compound & symmetry & functional & remark & energy of mixing from ZrPd2Sn and ZrAg2Sn in the Fm-3m structure [meV/atom] \\
\hline
Zr$_{2}$Ag$_{3}$PdSn$_{2}$ & Pn-3m, #224 & MACE-MPA-0 (machine-learned potential) & doubtful: the cell and its end members may not have kept one structure & -11.37 \\